Ag2ZnSnTe4 (I-4), temperature: 300 by r2SCAN meta-GGA → lattice thermal conductivity along [001] at 300 K obtained by solving the BTE with r2SCAN force constants 1.76 W/mK
trigonal AlLuO₆Te (No. 149), temperature: 300 by r2SCAN meta-GGA → lattice thermal conductivity along [001] at 300 K obtained by solving the BTE with r2SCAN force constants 11.55 W/mK
rhombohedral AlAsBeTe (No. 160), temperature: 300, grain: 20 by r2SCAN meta-GGA → lattice thermal conductivity along [001] at 300 K obtained by solving the BTE with r2SCAN force constants 46.70 W/mK
NaTmF4 (P3), temperature: 300 by r2SCAN meta-GGA → lattice thermal conductivity along [001] at 300 K obtained by solving the BTE with r2SCAN force constants 2.72 W/mK
rock-salt calcium telluride, temperature: 300 by r2SCAN meta-GGA → lattice thermal conductivity along [001] at 300 K obtained by solving the BTE with r2SCAN force constants 10.01 W/mK
tetragonal ordered In₀.₂₅Ga₀.₅Al₀.₂₅Sb (No. 121), temperature: 300 by r2SCAN+rVV10 → lattice thermal conductivity along [001] at 300 K obtained by solving the BTE with r2SCAN force constants 15.58 W/mK
monoclinic ordered In₀.₇₅Ga₀.₂₅S (No. 6), temperature: 300 by r2SCAN+rVV10 → lattice thermal conductivity along [001] at 300 K obtained by solving the BTE with r2SCAN force constants 5.75 W/mK
orthorhombic As₂Hg (No. 33), temperature: 300 by r2SCAN meta-GGA → lattice thermal conductivity along [001] at 300 K obtained by solving the BTE with r2SCAN force constants 0.99 W/mK